r2SCAN gives a neutral missing hafnium atom (v(Hf)) (site 1 of 2) in ordered Hf₀.₆Zr₀.₄N (space group R3̄m) (40-atom cell) a DOS near EF (about ±0.4 eV) of 0.273 states/eV per atom.
optB86b-vdW gives TaMoSe₄ (space group P6̄m2) a DOS near EF (about ±0.4 eV) of 0.369 states/eV per atom.
PBE predicts that Pt substituting for Ni in IrNiSi2 (space group Pmn21) (12.5% Pt) has a DOS near EF (about ±0.4 eV) of 0.209 states/eV per atom.
PBE gives Co₂NiSn₂S₂ (space group C2/m) a DOS near EF (about ±0.4 eV) of 0.624 states/eV per atom, a spin polarisation in the vicinity of the Fermi level of 1.71 % and a largest local magnetic moment (spin contribution) of 0.312 μ_B.
LDA predicts that Pd₃In (space group Pm3̄m) (remark: doubtful) has a DOS near EF (about ±0.4 eV) of 0.658 states/eV per atom.
RPBE predicts that nitrogen replacing silicon (N(Si)) (next to 1 C) in Si₇C (space group P4̄3m) (1 in 28) (remark: doubtful) has a DOS near EF (about ±0.4 eV) of 0.127 states/eV per atom.
PBE predicts that HfMoCo₂Si₂ (space group Pmn2₁) (remark: doubtful: the average over energy may be far from the value at the Fermi level itself, and can even change the other way) has a DOS near EF (about ±0.4 eV) of 0.629 states/eV per atom.
LDA gives Co₂Pd (space group Immm) a DOS near EF (about ±0.4 eV) of 1.136 states/eV per atom, a spin polarisation in the vicinity of the Fermi level of -61.49 % and a largest local magnetic moment (spin contribution) of 1.702 μ_B.
PBE+D3(BJ) gives 2H-tantalum disulphide (remark: doubtful) a DOS near EF (about ±0.4 eV) of 0.615 states/eV per atom.
PBE predicts that a neutral Zn vacancy in ZnAl2 (space group P-3m1) (24-atom cell) has a DOS near EF (about ±0.4 eV) of 0.388 states/eV per atom.
r2SCAN predicts that arsenic replacing nitrogen (As(N)) (next to 3 Hf and 3 Zr) in ordered Hf₀.₄Zr₀.₆N (space group C2/m) (1 in 15) has a DOS near EF (about ±0.4 eV) of 0.321 states/eV per atom.
rSCAN predicts that the neutral lanthanum self-interstitial (Laᵢ) in lanthanum hexaboride (space group Pm3̄m) (28-atom cell) has a DOS near EF (about ±0.4 eV) of 0.211 states/eV per atom.
PBE gives OsFeSb₃As (space group Pm) a DOS near EF (about ±0.4 eV) of 0.404 states/eV per atom.
LDA predicts that boron replacing carbon (B(C)) in zirconium sulfocarbide MAX phase (1 in 8) (remark: doubtful: the average over energy may be far from the value at the Fermi level itself, and can even change the other way) has a DOS near EF (about ±0.4 eV) of 0.201 states/eV per atom.
PBE gives the neutral lanthanum self-interstitial (Laᵢ) in rocksalt lanthanum monoselenide (space group Fm3̄m) (32-atom cell) a DOS near EF (about ±0.4 eV) of 0.616 states/eV per atom.
r²SCAN+rVV10 predicts that LiTi₃Se₆ (space group P3̄m1) has a DOS near EF (about ±0.4 eV) of 0.380 states/eV per atom.
r2SCAN gives Hf₄NbN₅ (space group R3̄m) a DOS near EF (about ±0.4 eV) of 0.299 states/eV per atom.
r2SCAN predicts that PbGeCSi (space group R3m) has a DOS near EF (about ±0.4 eV) of 0.077 states/eV per atom.
revPBE predicts that a neutral missing magnesium atom (v(Mg)) (site 1 of 2) in Mg₆LuSc (space group P6̄m2) (24-atom cell) has a DOS near EF (about ±0.4 eV) of 0.796 states/eV per atom.
r2SCAN gives Ti₄VCrC₄ (space group P1̄) a DOS near EF (about ±0.4 eV) of 0.517 states/eV per atom.
LDA gives the neutral silver self-interstitial (Agᵢ) in trisilver arsenide (space group P6₃/mmc) (24-atom cell) a DOS near EF (about ±0.4 eV) of 0.274 states/eV per atom.
PBE gives Li3TlTe3 (space group Pm-3m) (remark: doubtful) a DOS near EF (about ±0.4 eV) of 0.373 states/eV per atom.
PBE+D3(BJ) gives phosphorus replacing sulfur (P(S)) (site 5 of 6) in HfNbSnS₆ (space group P3m1) (1 in 24) a DOS near EF (about ±0.4 eV) of 0.227 states/eV per atom.
r2SCAN gives In substituting for Sn (next to 4 Sn) in Sn5Ge3Si2 (space group Cm) (1 in 15) a DOS near EF (about ±0.4 eV) of 0.106 states/eV per atom.
PBE gives copper replacing nickel (Cu(Ni)) in lutetium nickel borocarbide (space group I4/mmm) (10% Cu) (remark: doubtful: the average over energy may be far from the value at the Fermi level itself, and can even change the other way) a DOS near EF (about ±0.4 eV) of 0.420 states/eV per atom.
WC gives a neutral missing tungsten atom (v(W)) in WTiC₂ (space group R3̄m) (28-atom cell) a DOS near EF (about ±0.4 eV) of 0.308 states/eV per atom.
PBE predicts that a neutral missing nitrogen atom (v(N)) (next to 4 Hf and 2 Ti) in ordered Hf₀.₇₅Ti₀.₂₅N (space group Pm3̄m) (32-atom cell) has a DOS near EF (about ±0.4 eV) of 0.394 states/eV per atom.
WC predicts that a neutral Ni vacancy (next to 1 Au, 3 Cu, 6 Ni and 4 Sn) in Ni4AuCuSn2 (space group R-3m) (32-atom cell) has a DOS near EF (about ±0.4 eV) of 0.539 states/eV per atom.
rev-vdW-DF2 predicts that Zr2WTiSe8 (space group P2/m) has a DOS near EF (about ±0.4 eV) of 0.478 states/eV per atom.
PBEsol gives a neutral missing titanium atom (v(Ti)) in titanium(III) nitride (space group P6₃/mmc) (36-atom cell) a DOS near EF (about ±0.4 eV) of 0.354 states/eV per atom.
PBEsol gives Hf₂NbTi₂C₅ (space group Imm2) a DOS near EF (about ±0.4 eV) of 0.220 states/eV per atom.
LDA gives carbon replacing nitrogen (C(N)) in WC-type niobium(III) nitride (under -0.5% of biaxial strain in the (0001) plane, 12.5% C) (remark: doubtful) a DOS near EF (about ±0.4 eV) of 0.253 states/eV per atom.